Simulation summary

At the r²SCAN level, orthorhombic Cu₂PtSi (copper platinum silicide) (space group Immm, no. 71) (remark: metallic, and in good metals electrons carry most of the heat) shows a bulk over shear modulus of 4.47, a longitudinal sound speed of 4.67 km/s, a transverse sound speed of 1.94 km/s, a mean sound speed of 2.19 km/s, a Debye temperature of 280 K and a minimum lattice thermal conductivity of 0.88 W/(m K).
At the r²SCAN+U level, monoclinic MnFeO₄ (manganese iron oxide) (space group P2/c, no. 13) (remark: metallic, and in good metals electrons carry most of the heat) shows a bulk over shear modulus of 2.16, a longitudinal sound speed of 8.06 km/s, a transverse sound speed of 4.31 km/s, a mean sound speed of 4.82 km/s, a Debye temperature of 677 K and a minimum lattice thermal conductivity of 2.1 W/(m K).
At the r²SCAN+rVV10 level, 2H-LaBr2 (space group P63/mmc) shows a bulk over shear modulus of 1.77, a longitudinal sound speed of 2.74 km/s, a transverse sound speed of 1.55 km/s, a mean sound speed of 1.73 km/s, a Debye temperature of 159 K and a minimum lattice thermal conductivity of 0.31 W/(m K).
At the r²SCAN level, tetragonal YIrPtSi₂ (yttrium iridium platinum silicide) (space group P4/nmm, no. 129) (remark: metallic, and in good metals electrons carry most of the heat) shows a bulk over shear modulus of 2.24, a longitudinal sound speed of 5.27 km/s, a transverse sound speed of 2.79 km/s, a mean sound speed of 3.12 km/s, a Debye temperature of 363 K and a minimum lattice thermal conductivity of 0.92 W/(m K).
According to r²SCAN, hexagonal Ti-Mn-Ru-Al compound Ti₃MnRu₂Al₃ (space group P6̄2m, no. 189) (remark: metallic, and in good metals electrons carry most of the heat) has a bulk over shear modulus of 2.65, a longitudinal sound speed of 6.50 km/s, a transverse sound speed of 3.25 km/s, a mean sound speed of 3.65 km/s, a Debye temperature of 445 K and a minimum lattice thermal conductivity of 1.2 W/(m K).
At the r²SCAN level, Y2Co2Si2C (space group C2/m) (remark: metallic, and in good metals electrons carry most of the heat) shows a bulk over shear modulus of 1.52, a longitudinal sound speed of 6.50 km/s, a transverse sound speed of 3.85 km/s, a mean sound speed of 4.26 km/s, a Debye temperature of 511 K and a minimum lattice thermal conductivity of 1.3 W/(m K).
According to r²SCAN+rVV10, orthorhombic Y₄AgTe₃ (yttrium silver telluride) (space group Cmmm, no. 65) (remark: metallic, and in good metals electrons carry most of the heat) has a bulk over shear modulus of 2.36, a longitudinal sound speed of 4.00 km/s, a transverse sound speed of 2.08 km/s, a mean sound speed of 2.33 km/s, a Debye temperature of 227 K and a minimum lattice thermal conductivity of 0.49 W/(m K).
At the r²SCAN level, rhombohedral La-Zr-Zn compound LaZrZn₁₇ (space group R3m, no. 160) (remark: metallic, and in good metals electrons carry most of the heat) shows a bulk over shear modulus of 1.52, a longitudinal sound speed of 4.94 km/s, a transverse sound speed of 2.92 km/s, a mean sound speed of 3.24 km/s, a Debye temperature of 387 K and a minimum lattice thermal conductivity of 0.97 W/(m K).
According to r²SCAN, ScTaFeCo (space group P4mm) (remark: metallic, and in good metals electrons carry most of the heat) has a bulk over shear modulus of 1.90, a longitudinal sound speed of 5.06 km/s, a transverse sound speed of 2.81 km/s, a mean sound speed of 3.13 km/s, a Debye temperature of 377 K and a minimum lattice thermal conductivity of 0.97 W/(m K).
According to r²SCAN+rVV10, monoclinic AgTeSe₃ (space group C2/m, no. 12) has a bulk over shear modulus of 2.73, a longitudinal sound speed of 2.63 km/s, a transverse sound speed of 1.31 km/s, a mean sound speed of 1.47 km/s, a Debye temperature of 143 K and a minimum lattice thermal conductivity of 0.31 W/(m K).
At the r²SCAN level, hexagonal Sc₃RhPtGa₃Ge (space group P6̄, no. 174) (remark: metallic, and in good metals electrons carry most of the heat) shows a bulk over shear modulus of 2.25, a longitudinal sound speed of 5.04 km/s, a transverse sound speed of 2.66 km/s, a mean sound speed of 2.98 km/s, a Debye temperature of 343 K and a minimum lattice thermal conductivity of 0.86 W/(m K).
At the r²SCAN+rVV10 level, monoclinic C₈H₄N₈Tl₂ (space group C2/c, no. 15) shows a bulk over shear modulus of 3.52, a longitudinal sound speed of 2.74 km/s, a transverse sound speed of 1.24 km/s, a mean sound speed of 1.40 km/s, a Debye temperature of 182 K and a minimum lattice thermal conductivity of 0.56 W/(m K).
According to r²SCAN, Pu2Rh2In (space group P4/mbm) (remark: metallic, and in good metals electrons carry most of the heat) has a bulk over shear modulus of 3.72, a longitudinal sound speed of 3.34 km/s, a transverse sound speed of 1.49 km/s, a mean sound speed of 1.68 km/s, a Debye temperature of 180 K and a minimum lattice thermal conductivity of 0.46 W/(m K).
At the r²SCAN+rVV10 level, BaAgScTe3 (space group Cmcm) shows a bulk over shear modulus of 1.86, a longitudinal sound speed of 3.47 km/s, a transverse sound speed of 1.94 km/s, a mean sound speed of 2.16 km/s, a Debye temperature of 206 K and a minimum lattice thermal conductivity of 0.42 W/(m K).
At the r²SCAN level, LaCu2Ga5 (space group Immm) (remark: metallic, and in good metals electrons carry most of the heat) shows a bulk over shear modulus of 1.80, a longitudinal sound speed of 4.59 km/s, a transverse sound speed of 2.59 km/s, a mean sound speed of 2.88 km/s, a Debye temperature of 331 K and a minimum lattice thermal conductivity of 0.81 W/(m K).
According to r²SCAN, tetragonal La₃BiCu₂O₈ (lanthanum bismuth copper oxide) (space group P4mm, no. 99) has a bulk over shear modulus of 2.38, a longitudinal sound speed of 5.38 km/s, a transverse sound speed of 2.79 km/s, a mean sound speed of 3.12 km/s, a Debye temperature of 384 K and a minimum lattice thermal conductivity of 1.0 W/(m K).